Calculated properties

GW (G0W0 from r²SCAN) run on ordered Ba₀.₅Ca₀.₅O in P4/mmm, No. 123 finished: calculated minimum direct band gap = 3.982 eV
HSE06 hybrid DFT run on In₂GaAsSb₂ in P4̄m2, No. 115 finished: calculated minimum direct band gap = 0.252 eV